Relaxed structures from a DFT study of the gas-phase oxidative addition RhH(CO)3 + PH3 → RhH2(PH2)(CO)3

They can include metastable forms and fragments. Learned potentials proposed many of the starting structures.

A free molecule (3 C, 4 H, 3 O, 1 P and 1 Rh atoms, singlet), relaxed in ωB97X-D3(BJ):
12
pbc="F F F"
Rh 0.125 -0.03 -0.322
C -0.952 1.579 0.127
O -1.634 2.434 0.424
C 0.299 0.153 -2.273
O 0.358 0.167 -3.405
C 1.957 0.561 0.274
O 2.994 0.806 0.653
H -1.211 -0.8 -0.583
H 0.678 -1.494 -0.492
P -0.252 -0.925 1.87
H -1.488 -0.298 2.183
H -0.874 -2.154 1.544

The reactants' complex (3 C, 4 H, 3 O, 1 P and 1 Rh atoms, singlet), relaxed in ωB97X-D3(BJ):
12
pbc="F F F"
Rh -0.059 0.554 -0.148
C -0.187 0.942 -2.046
O -0.215 1.182 -3.16
C -1.967 0.289 0.204
O -3.072 0.112 0.413
C 0.289 1.869 1.238
O 0.538 2.647 2.034
H 1.493 0.722 -0.42
P 0.626 -1.59 0.358
H 1.279 -2.358 -0.628
H -0.294 -2.579 0.769
H 1.569 -1.791 1.387
